Simulation summary

We ran r²SCAN+rVV10 on Sr₂IrPtIn₄ (space group Amm2, #38) (in the Sr₂CoIrIn₄ lattice) and found that its density of states within about 0.2 eV of the Fermi level is 0.464 states/eV per atom.
We ran SCAN on PtNiCuAl3 (space group P4mm) and found that its density of states within about 0.2 eV of the Fermi level is 0.298 states/eV per atom.
When BaCu2Bi2 (space group P4/nmm) is calculated with LDA (VWN) (remark: doubtful), the density of states within about 0.2 eV of the Fermi level is 0.368 states/eV per atom.
We ran AM05 on NiAlP (space group F4̄3m, #216) and found that its density of states within about 0.2 eV of the Fermi level is 0.182 states/eV per atom, its mean Fermi velocity is 4.877 10⁵ m/s, its shear modulus (Hill average) is 51.42 GPa, its Young's modulus (Hill average) is 138.3 GPa, its elastic constant C11 is 184.8 GPa and its elastic constant C12 is 131.0 GPa.
When Ru₂Ni₃Ag (space group P4/mmm, #123) is calculated with MS2, the density of states within about 0.2 eV of the Fermi level is 1.097 states/eV per atom.
When Y₂NiP (space group Amm2, #38) is calculated with HSE12s, the density of states within about 0.2 eV of the Fermi level is 0.619 states/eV per atom and the mean Fermi velocity is 3.029 10⁵ m/s.
We ran HSE06 on ZrMoSiGe (space group Pmm2, #25) and found that its density of states within about 0.2 eV of the Fermi level is 0.455 states/eV per atom.
When Zr₃Au₂Cd (space group P4/mmm, #123) is calculated with r²SCAN+rVV10+SOC, the density of states within about 0.2 eV of the Fermi level is 0.961 states/eV per atom.